Computed values

| Formula | Space group | Case | Method | Remark | net spin within the atom's Voronoi cell [electrons] |
|---|---|---|---|---|---|
| monoclinic HfO2 | P21/c | Ru on Hf's site, charge -3, spin 1/2, about C1 symmetry, nucleus: Hf with 7 O at 2.07 to 2.33 Å and 1 Ru at 2.67 Å, 2.67 Å from the atom with the most spin | PBEsol on HSE06 geometries | this charge is never the stable one | -0.015 |
| beta-silicon nitride | - | Cr-on-Si substitution, charge -1, spin 3/2, about Cs symmetry, nucleus: Si with 4 N at 1.70 to 1.75 Å, 3.13 Å from the atom with the most spin, mean of 2 alike | DD-PBE0 on HSE06 geometries | - | 0.008 |
| diamond cubic silicon | Fd3̄m, No. 227 | pair made of a single vacancy and a S substitutional, charge +1, spin 1/2, about Cs symmetry, nucleus: Si with 4 Si at 2.35 to 2.36 Å, 5.89 Å from the atom with the most spin | DD-PBE0 on HSE06 geometries | - | 0.015 |
| quartz (silicon dioxide) | P3₂21, No. 154 | Y-on-Si substitution, charge 0, spin 1/2, about C1 symmetry, nucleus: Si with 4 O at 1.60 to 1.67 Å, 1.67 Å from the atom with the most spin | DD-PBE0 on HSE06 geometries | - | -0.003 |